Computed values

DFT-LDA run on bilayer of WSSe (Se-W-S from the bottom) on WSSe (S-W-Se from the bottom) in AbA CbC stacking, site order: bottom to top, uppercase = anion (remark: not checked against measurements) finished: ΔE relative to AbA BaB stacking = 41.75 meV per unit cell, d_int (distance between the layers' facing atomic planes) = 3.333 angstrom, wavenumber of the rigid-layer shear mode = 7.3 cm^-1, layer-breathing mode (LBM) frequency for rigid layers = 22.2 cm^-1